DFT results

At the LAK on r²SCAN geometries level, a Ga atom (with a share of the trapped electrons; neighbours O at 1.88, 1.95 and 1.97 Å; nearest metal Zn at 2.40 Å; 5.83 Å from the defect) at interstitial H (charge -1; as a hydroxyl; nearest metals Zn at 2.2 Å, Zn at 2.4 Å, Zn at 2.5 Å, Zn at 2.6 Å and Zn at 2.7 Å) in Ga-Zn-O in the amorphous phase (Ga:Zn at. ratio 1:2) (remark: such values missed their lab check; a learned potential made the glass; metals trap two of the electrons, and in HSE06 such forms are almost never as stable as charge +1; includes a lasting rearrangement of the glass) shows a ⁷¹Ga quadrupole coupling C_Q (eQV_zz/h) of -32.5 MHz and an asymmetry parameter η of the electric field gradient tensor of 0.49. At the r²SCAN+rVV10 on rev-vdW-DF2 geometries level, an ordered monolayer of the carboxylic acid C9H18O2 (R-COOH → RCOO* + ½ H2, R = octyl) on bare θ-TaN(0001), Ta termination (Γ = 5.38 molecules nm⁻², 2/cell) (remark: this kind of calculation missed its lab check; such changes were mostly too negative; a carboxylate has bent over, and binds through its carbon too) shows a coating-induced work function change of -1.84 eV. According to HSE, missing O atom near the interface of amorphous ZrO2 with amorphous SiO2 (site in the amorphous ZrO2 film, 2.0 Å off interface 2, CN = 3 (Zr)) (remark: one site in one model; the glass itself may hold the carrier; a lower structure may be missing; this method missed its lab check) has a thermodynamic transition level ε(+2/0) relative to the valence band maximum of amorphous ZrO2 of 4.77 eV, a trap depth below the conduction band of amorphous ZrO2, +2/0 transition of 0.29 eV, a thermodynamic transition level ε(+2/0) relative to the valence band maximum of amorphous SiO2 of 5.27 eV and a trap depth below the conduction band of amorphous SiO2, +2/0 transition of 2.20 eV. At the harmonic transition-state theory on optB88-vdW//rev-vdW-DF2 level, the reaction Ru(cod)(CO)3* → Ru(cyclo[CCH2CH2CHCHCH2CH2CH])(CO)3* + H* on Ru(0001) precovered with 1.3 cod per nm² (1.59 nm² cell, cod: 1,5-cyclooctadiene) (remark: the same calculation in rev-vdW-DF2 missed its lab check on clean surfaces' barriers; an adsorbed state may be short-lived; only an estimate, as no saddle converged; may be too fast, as any rise to the separated fragments isn't counted) shows a log10(k1/s⁻¹), forward step, T = 200 °C of 6.4, a log10(k1/s⁻¹), forward step, T = 300 °C of 7.6 and a log10(k1/s⁻¹), forward step, T = 400 °C of 8.4. According to TASK on r²SCAN geometries, cubic SrTiO3 (Pm-3m) with Zr on 3.7% of the Ti sites (6.2×10²⁰ cm⁻³) (periodic array of neutral dopants, at the undoped r2SCAN lattice, no spin-orbit coupling) (remark: not checked against measurements; forms that distort the whole host were lower) has a host-core-aligned shift of the valence band maximum (VBM) with doping of -0.015 eV, a Bloch character retained by the valence band edge of 100 %, an atom-projected weight of Zr at the valence band edge EV of 0.0 %, an energy shift of the bottom of the conduction band on doping, with the cores of the host atoms lined up of 0.022 eV, a conduction-band-edge spectral weight after doping of 88 % and a projection of the CBM state onto Zr of 0.2 %. According to GGA-PBEsol, wurtzite GaN with Be on 16.7% of the cation sites and Ge on 16.7% of the cation sites (stress-free, one quasi-random Ga32Be8Ge8N48 cell, lowest unconstrained path found for polarization reversal in 48 formula units) (remark: not checked against measurements) has a polarization reversal barrier of 97.8 meV per formula unit. At the r²SCAN-D4/SMD//B3LYP-D4 level, Ge–Ge bond cleavage in Ge(GeH3)2(OH)-GeH3 (Ge cluster model) by H2O, assisted by NH3, in aqueous solution (plus 3 explicit H2O, etchant conc. 1 M, proceeding associatively) (remark: this method missed its lab check) shows a ΔG of the reactant complex vs. separated reactants (25 °C) of 14.9 kJ/mol, a G_rel of the 1st intermediate (adduct, T = 25 °C, referenced to separated reactants) of 58.6 kJ/mol, a relative Gibbs energy of TS2 (Ge-Ge cleavage, 25 °C, separated reactants = 0) of 94.4 kJ/mol, a ΔG(IM2) relative to isolated reactants (bond cleaved, new group on central atom, T = 25 °C) of 84.9 kJ/mol, a free energy of the third activated complex (H transfer) relative to the sum of the individual reactant free energies at 25 °C of 93.0 kJ/mol and a free energy of the product complex with respect to the isolated reactants at 25 °C of 19.1 kJ/mol. At the r²SCAN level, the recoil ejection of SiHCl2 from the surface of H-covered Si(111) (one H on each first-layer Si) after incorporating 5.2 HCl units per nm² of surface (entire SiHCl2 fragment knocked perpendicularly away from the surface, initially held by 1 Si–Si bond with its Si atom 2.82 Å lower than the highest atom, lateral cell area 1.15 nm², 0 K) shows a length of its Si-Si bond to the surface (before the kick) of 2.34 Å, a mean Si–Cl bond distance within the group prior to the kick of 2.05 Å, a pre-kick Si-H bond length in the group of 1.48 Å and an initial net Bader charge of the group of -0.23 e. According to HISS, an N vacancy near the interface of Si2N2O on Si(001) (2.4 Å into the amorphous Si2N2O from interface 1, at a site bonded to 3 Si) (remark: one site in one model; one charge is only metastable; the defect moves or rebonds away from this site; the same calculation in HSE06 missed its lab check) has an Et − Ev (+1/0), Si of 1.91 eV and an Et − Ev (+1/-1), Si of 1.50 eV. At the HISS level, interstitial H near the interface of amorphous Al2O3 on bixbyite In2O3(001) (4.9 Å into the amorphous Al2O3 from interface 2, bonded to 1 O at charge +1, bonded to 2 Al at charge -1) (remark: one site in one model; one charge is only metastable; its depth differs with its charge; the same calculation in HSE06 missed its lab check) shows a thermodynamic charge transition level ε(+1/-1) above the valence-band maximum of bixbyite In2O3 of 4.60 eV. According to HSE06 ΔSCF on r²SCAN+rVV10 geometries, a Ga atom (in C2H6Ga; bonded to H and C, and to 2 O of the surface) of the adsorbed product of the step O-GaEt2* → O-GaHEt* + CH2=CH2 (earlier: GaEt3 binds at O-H and loses Et as C2H6) on α-cristobalite SiO2(101) with 4.9 single silanols per nm² (coverage 0.61 per nm²) (remark: not checked against measurements; the product may have lower forms) has a ΔEB(Ga 2p3/2) referenced to Ga bonded to 3 C in gas-phase Ga(C2H5)3 of 0.51 eV. At the PW6B95-D3(BJ)//ωB97X-D3(BJ) level, the protonolysis reaction In(CH3)3 + CH3C(O)OH → In(CH3C(O)O)(CH3)2 + CH4 in the gas phase shows a reaction enthalpy ΔHr (298 K) of -164.1 kJ/mol. At the r²SCAN-D4/SMD//B3LYP-D4 level, B–N bond breaking in the BN model cluster B(NH2)(OH)–NHB(NH2)2 by H3PO4 in water (plus 3 explicit H2O, etchant conc. 1 M, proceeding associatively) (remark: this method missed its lab check; probably overstates the barrier, as another protonated group would leave first) shows a Gibbs free energy of activation ΔG‡ at 25 °C for the greatest climb from the reactants or any previously reached minimum of 41.8 kJ/mol and a log10 k (Eyring, per bond, k in s⁻¹, 25 °C, 1 M etchant) of 5.5. According to r²SCAN ΔSCF on HSE06 geometries, an Al atom (bonded to 1 H at 1.76 Å and 4 O at 1.78 to 1.96 Å; bonded to the added H; 1.6 Å into the amorphous Al2O3 from the interface at the Si face (0001) of 4H-SiC) at interstitial H (charge -1; 2.8 Å into the amorphous Al2O3 from the interface at the Si face (0001) of 4H-SiC) in a stack of Al2O3 layer on the 4H-SiC(0001) surface (remark: atoms' shifts narrowly missed their lab check; one small model of the interface; includes a wider rearrangement of the stack; atoms move off their sites; the frozen core made Al's shifts 12% off in test molecules) has an Al 2p XPS peak shift toward higher binding energy from the average position inside the amorphous Al2O3 before the defect is introduced of -0.97 eV. At the optB86b-vdW on r²SCAN geometries level, La migration by the vacancy mechanism in Ti [P63/mmc] (on Ti's site, paired with a vacancy of Ti) (remark: the same calculation in r2SCAN missed its lab check on differences between solutes) shows an activation energy for diffusion including vacancy formation, thermal equilibrium vacancies of 2.26 eV and a Q at fixed vacancy concentration of 0.08 eV. At the RPBE on rescaled rev-vdW-DF2 geometries level, one indium atom incorporated substitutionally on the titanium sublattice 1.0 Å beneath the C49-TiSi2(021) surface terminated by silicon (a shortest, c intermediate, b longest axis, In relaxes off-site) (remark: the same calculation in rev-vdW-DF2 missed its lab check on pure metals; the real surface would probably be partly covered by its own adatoms) shows an energy change on replacing one titanium atom with indium drawn from gaseous InH3 less 3/2 H2, the removed atom going to solid titanium of 0.36 eV. At the transition-state theory on RPBE//r²SCAN+rVV10 level, the etch step (*GeH)(*Si)2Si(OH) + HBr(g) → (*GeH)(*Si)SiBr(OH) + *SiH (HBr breaking the Si-Si back bond) on Si0.5Ge0.5(100) with Si–Ge dimers carrying OH on Si and H on Ge, on alternate sides of the row (r(Si–O) 1.66 Å, r(Si–Si) 2.35 and 2.37 Å, r(Si–Ge) 2.47 Å in the initial state, 1.22 nm² cell) (remark: r2SCAN+rVV10 missed its lab check on barriers; a lower path may exist; one random arrangement of the alloy; other bonds change too) shows a base-10 logarithm of the forward rate per unoccupied site in s⁻¹, from the gas at 1 Torr, 25 °C of -22.2, a base-10 logarithm of the forward rate per unoccupied site in s⁻¹, from the gas at 1 Torr, 250 °C of -11.5 and a base-10 logarithm of the forward rate per unoccupied site in s⁻¹, from the gas at 1 Torr, 600 °C of -5.7. At the r²SCAN+rVV10 on r²SCAN geometries level, the recoil ejection of O from the surface of (110)-oriented tungsten with 10.6 × 10¹⁴ oxygen atoms/cm² added to its bare surface (T = 0 K, cell area A = 0.85 nm², outward recoil ⊥ surface, outermost O bound to 3 substrate W atoms) (remark: the same calculation in r2SCAN missed its lab check on differences between elements' cohesive energies) shows an unrelaxed removal energy of neutral O (all atoms fixed) of 7.20 eV. According to HSE, the point defect Re_Si in β-trisilicon tetranitride (charge +2, spin 1/2, about Cs symmetry, nucleus: N with 2 Si at 1.78 to 1.80 Å and 1 Re at 1.84 Å, 1.84 Å from the atom with the most spin, mean of 2 alike) has an isotropic ¹⁴N hfcc of -4.12 MHz, a ¹⁴N dipolar HFCC A_dip (A∥ = A_iso + 2A_dip) of 1.98 MHz, a ¹⁴N nuclear quadrupole coupling constant of 0.71 MHz, a ηQ of 0.65, a Voronoi atomic spin population ρ of 0.018 electrons and a spin-up minus spin-down s occupation in the atom's PAW sphere of -0.002 electrons. According to r²SCAN+rVV10, zinc blende AlN with Zn on 25% of the cation sites and Sn on 25% of the cation sites (stress-free, one quasi-random Al24Zn12Sn12N48 cell) has a cell volume divided by the number of cation sites of 23.64 Å^3. At the HSE level, the (Zr_Al + N_O) complex in α-aluminium oxide [R-3c] (charge +1, spin 1/2, about C1 symmetry, nucleus: O with 4 Al at 1.86 to 1.98 Å, 2.66 Å from the atom with the most spin) shows an isotropic ¹⁷O hyperfine constant A_iso of -3.94 MHz, an anisotropic ¹⁷O hyperfine coupling constant b (A∥ = a + 2b) of -3.76 MHz, a ¹⁷O nuclear quadrupole coupling e²Qq/h of 2.47 MHz, a ηQ of 0.46, a Voronoi atomic spin population ρ of 0.019 electrons and a spin-up minus spin-down s occupation in the atom's PAW sphere of 0.001 electrons. According to rev-vdW-DF2, a single Cu atom adsorbed on the H-passivated Ge(100)-2×1 surface with one H per dimer atom (remark: the same calculation in r2SCAN+rVV10 missed its lab check on metal adatoms; the adatom is metastable, as it's lower once it enters or rearranges the surface) has an adsorption energy referenced to the isolated gas-phase atom (negative if bound) of -1.975 eV. At the RPBE level, Re on Pt's site next to a vacancy of Pt in Pt [Fm-3m] (in the lowest form on its migration path) (remark: the same calculation in PBEsol missed its lab check) shows a lowest eigenvalue of the elastic dipole tensor (positive for lattice expansion) of -12.5 eV, an intermediate eigenvalue of the elastic dipole tensor (positive for lattice expansion) of -11.6 eV and an elastic dipole tensor, max. principal value (> 0 for expansion) of -11.6 eV. At the RPBE//rev-vdW-DF2 level, the reaction SiH2I2* → SiH2I* + I* on Si-terminated CoSi2(111) precovered with 6.3 CH2CHCH2 per nm² (1.12 nm² cell) (remark: not checked against measurements; the surface itself rearranges; the layer rearranges into a higher form than its reference, and a lower one may exist; the search may have missed a lower arrangement of the layer) shows a ΔE of reaction with adsorbates at infinite separation of 2.52 eV. At the r²SCAN level, an O atom (bonded to 3 In; 3.22 Å from the defect) at an O vacancy holding one H (charge -1; as H on metal; the missing O was bonded to 2 In, 1 Ga and 1 Zn; nearest metals Zn at 1.9 Å, In at 2.3 Å, In at 2.3 Å, Ga at 2.5 Å and In at 3.4 Å) in amorphous mixed oxide of indium, gallium and zinc in the atomic proportions 1:2:1 (remark: not checked against measurements; a learned potential made the glass; it may ionize in a larger cell; metals trap two of the electrons, and in HSE06 such forms are almost never as stable as charge +1; without the cell's charged background, about 0.2 eV higher per unit of positive charge; with the core hole its sign may differ) shows an O 1s binding energy shift in the initial-state approximation, relative to the O mean in the pristine film of -0.68 eV and an initial-state O 1s core-level binding energy shift relative to the same atom in the defect-free structure of -0.10 eV. At the r²SCAN level, the (O_i + Sn_In) complex in bixbyite indium sesquioxide (charge state +1, C1 symmetry) shows a length of the defect's O-O bond of 1.482 Å and a total spin magnetic moment of 0 μ_B. At the rev-vdW-DF2 level, an ordered monolayer of the phosphonic acid C12H27O3P (R-PO(OH)2 → RPO3H* + H*, R = dodecyl, H* on a surface anion) on unmodified AlN (10-10) surface (Γ = 3.24 molecules nm⁻², 1/cell) (remark: not checked against measurements; protons moved, so the layer isn't quite the equation's product) shows a SAM formation energy per molecule vs the unfunctionalized surface and gas-phase precursor (negative if exothermic) of -7.40 eV and a SAM formation energy per area vs the unfunctionalized surface and gas-phase precursor (favorable when negative) of -24.0 eV/nm². At the HISS level, oxygen vacancy in amorphous In–Sn–O (In:Sn = 9:1) (mean over sites, Fermi level at the conduction band minimum, against ½O2) (remark: a learned potential made the glass; not checked against measurements; some of its traps are shallow in r2SCAN, and may ionise in a larger cell; at some sites another trap is over 1 eV lower) shows a formation energy in charge state 0 of 4.11 eV. According to RPBE on r²SCAN geometries, K on Hf's site in HfN [Fm-3m] (rich limits set by the pure elements or spontaneous vacancies, ignoring other compounds) (remark: not checked against measurements) has a dissolution energy of K from bulk K (Hf-rich) of 3.51 eV and a dissolution energy of K from bulk K (N-rich) of 2.75 eV. At the HSE level, the point defect Hg_Mg in rock-salt magnesia (charge +1, spin 1/2, about D4h symmetry, nucleus: Hg with 6 O at 2.17 to 2.29 Å, part of the defect and with the most spin) shows a Voronoi atomic spin population ρ of 0.233 electrons, a spin-up minus spin-down s occupation in the atom's PAW sphere of -0.028 electrons, a PAW-sphere p spin population of the atom of -0.024 electrons and a d-projected spin magnetization within the atom's PAW sphere of 0.267 electrons. According to r²SCAN+rVV10, a polar o-phase (Pca21) ZrO2 (010) film with 6 layers of metal ions and vacuum on both sides (polar c axis, coverage of 2 HF per 27 Å² on each face) (remark: not checked against measurements; sensitive to the arrangement of H; the k-mesh can miss a band edge) has a bulk-referenced electron affinity (average of the two surfaces) of 3.53 eV. According to RPBE//r²SCAN+rVV10, the reaction Zr* + 4 F* + 4 SiBr4(g) → Zr vacancy + ZrBr4(g) + 4 SiFBr3(g) at a top Zr atom (originally bonded to 6 F) on β-phase ZrF4(-111) (1.80 nm² supercell) (remark: r2SCAN+rVV10 missed its lab check on which materials etch) has an overall reaction energy per atom removed of -0.37 eV.